DFT results

With HSE06 hybrid DFT, we obtain for the (110) surface of ScPd2Ga (Fm-3m) (6.7 Å film) (remark: doubtful: it includes the strain energy of another functional's geometry) a surface energy of 1.27 J/m2. Calculations on a ZnCuOS(11-20) slab (P3m1) (5.0 Å thick) with DFT-LDA yield a surface energy of 1.03 J/m2. With r2SCAN meta-GGA, we obtain for a cadmium dopant on a copper site (Cd_{Cu}) (site 1 of 4) in Cu7PdPt4 (P-3m1) (14.3% Cd doping) a lattice constant a of 2.735 Å, a lattice constant c of 25.68 Å, a mean distance from the doped site to its 12 nearest neighbours of 2.827 Å and a change in volume per atom of 4.457 %. With r²SCAN+SOC, we obtain for an yttrium dopant on a lanthanum site (Y_{La}) in CuPdLaCa (Amm2) (1 out of 6) (remark: doubtful: it includes the strain energy of another functional's geometry) a substitution energy of -0.08 eV. With DFT-LDA, we obtain for a WVTi(1 0 0) slab (P4/nmm) (9.3 Å thick) a work function of 3.46 eV. With DFT-LDA, we obtain for Cu4La2GeSbP2 (I212121) a density of states within about 0.4 eV of the Fermi level of 0.222 states/eV per atom. With r²SCAN+SOC, we obtain for a HgAg2SiSe3Te(0 1 0) slab (Cm) (8.3 Å thick) an ionization energy of 5.84 eV. Calculations on a neutral tellurium-site vacancy (v_{Te}) in Pt2VSe4Te2 (C2/m) (27-atom supercell, referenced to the pure elements) with optB88-vdW (remark: doubtful: it includes the strain energy of another functional's geometry) yield a defect formation energy of 1.67 eV. With DFT-LDA, we obtain for a neutral Au-on-In antisite (site 1 of 2) in Zr4AuIn3 (P4/mmm) (32-atom cell, from the pure elements) (remark: doubtful: it includes the strain energy of another functional's geometry) a defect formation energy of -0.02 eV. With r2SCAN meta-GGA, we obtain for a neutral palladium-site vacancy (V_{Pd}) (site 3 of 5) in Pd12Y3La (P4/mmm) (cell size N_atoms = 32) a density of states within about 0.4 eV of the Fermi level of 0.370 states/eV per atom. With r2SCAN meta-GGA, we obtain for a nitrogen dopant on a sulfur site (N_{S}) (4-fold site) in Co2BaS3 (Cmcm) (1 out of 12) a substitution energy of 1.49 eV. Calculations on a Cd2SeTe(1 0 0) slab (P4/nmm) (8.3 Å thick) with r²SCAN+D4 yield an ionization energy of 5.07 eV. Calculations on an indium dopant on an aluminum site (In_{Al}) in Al4CuPd2 (P4/mmm) (1 out of 16) with HSE06 hybrid DFT yield a density of states within about 0.4 eV of the Fermi level of 0.259 states/eV per atom. With HISS, we obtain for an Al4Ni2Ru3Nb(0 1 0) slab (Amm2) (6.3 Å thick) (remark: doubtful: it includes the strain energy of another functional's geometry) a surface energy of 2.46 J/m2. With DFT (PBEsol), we obtain for InSbNb2O8 (C2) an energy of formation of -2.21 eV/atom. Calculations on an AlCu4Ni2(11-20) slab (R3m) (5.1 Å thick) with DFT (PBEsol) yield a net moment of 0.08 μB/atom. With r2SCAN meta-GGA, we obtain for a CuPS(0 1 0) slab (Pnma) (8.8 Å thick) a calculated band gap of 0.00 eV. Calculations on DySI (Pmmn) with r²SCAN+D3(BJ) (remark: not the ground state) yield a largest spin moment on one atom of 4.818 μB. Calculations on an antimony dopant on a silicon site (Sb_{Si}) (site 4 of 4) in silica (C2) (12.5% Sb doping) with DD-RSH-CAM yield a calculated gap between filled and empty levels of 5.525 eV, a net spin moment of the cell of 1 μB and a largest spin moment on one atom of 0.250 μB. Calculations on V substituting for Pt in PtMn (P4/mmm) (1 in 16) with HSEsol yield a density of states within about 0.4 eV of the Fermi level of 0.297 states/eV per atom, a spin polarisation near the Fermi level of 5.07 %, a net spin moment of the cell of 3.211 μB and a largest spin moment on one atom of 4.235 μB. With MACE-MPA-0 (machine-learned potential), we obtain for MnWVTi (F-43m) a lowest optical phonon at the zone centre (negative if imaginary) of 155.6 cm⁻¹. Calculations on a neutral magnesium-site vacancy (V_{Mg}) (site 1 of 2) in ZnCdMg4O6 (C2/m) (cell size N_atoms = 24) with r2SCAN meta-GGA yield a mean outward shift of the defect site's first shell of neighbours of 0.136 Å and a largest shift of a host atom of 0.174 Å. With LDA+U, we obtain for a VCa2O4(0 1 0) slab (Pbam) (13.7 Å thick) a net moment of 0.14 μB/atom. Calculations on an Al2Ga2NP3(11-20) slab (R3m) (5.5 Å thick) with r2SCAN meta-GGA yield an ionization energy of 5.59 eV. With HSE06 hybrid DFT, we obtain for the (010) surface of Hf2NiGe2 (C2/m) (7.8 Å film) (remark: doubtful: it includes the strain energy of another functional's geometry) a surface energy of 2.25 J/m2. With r2SCAN meta-GGA, we obtain for a neutral Ni vacancy (site 2 of 3) in La2Ni3P4 (P-4m2) (36-atom cell) a mean outward shift of the defect site's first shell of neighbours of 0.016 Å and a largest shift of a host atom of 0.062 Å. Calculations on a Cd3Ni(1 1 1) slab (Pm-3m) (7.1 Å thick) with BLYP (remark: doubtful) yield a work function of 3.72 eV. Calculations on Mo10Zr10B2C13 (P1) (middle dopant–dopant configuration) with r2SCAN meta-GGA (remark: doubtful: the cells may differ in a second way, such as a distortion that only some of them made, so their differences needn't come from the stated change) yield an interaction energy of the pair (negative for attraction) of 0.304 eV. With r2SCAN meta-GGA, we obtain for a palladium dopant on a platinum site (Pd_{Pt}) (site 3 of 4) in Pt3CoFe2 (P4/mmm) (8.33% Pd doping) a density of states within about 0.4 eV of the Fermi level of 0.663 states/eV per atom, a spin polarisation near the Fermi level of -54.90 %, a net spin moment of the cell of 37.31 μB and a largest spin moment on one atom of 3.179 μB. With DFT (PBEsol), we obtain for a (010) film of AcLaS4 (about 8 Å thick (on the ordered crystal's own axes), with Lu for the outermost Ac) an electron affinity of 3.57 eV. Calculations on the (110) surface of K2MnH6 (Fm-3m) (5.7 Å film) with PBEsol+DMFT yield a largest lasting moment of a d shell in the paramagnet of 3.271 μB and a largest instantaneous moment of a d shell of 3.431 μB. With PBEsol+D3(BJ), we obtain for the (010) surface of RbCaBrI2 (P21/m) (4.6 Å film) an ionization energy of 6.38 eV.